With r²SCAN-D4//ωB97X-D3(BJ), we obtain for the gas-phase dissociative ionization e⁻ + CuF(hfac) → CuF⁺ + hfac + 2 e⁻ (hfac: hexafluoroacetylacetonato) (remark: not checked against measurements) a minimum energy thermochemically required for the reaction at 0 K of 13.98 eV.